First-principles data

[r2SCAN meta-GGA] orthorhombic SrCuO2: theoretical density = 5.34 g/cm^3, atomization energy per atom = 4.78 eV per atom; vs expt.: density = 5.32 g/cm³ (single crystal, X-ray density)